Compound; Symmetry; Method; E_mix (ref. SnPI and SnPBr, both Cm) [meV atom⁻¹]
Sn2P2IBr; Cm; DFT-PBEsol; 4.452